Simulation summary

- orthorhombic CaAl₂Te₄ (calcium aluminum telluride) [Cccm, no. 66], point defect Si_Al, 1 in 12: DFT-r2SCAN substitution energy 2.18 eV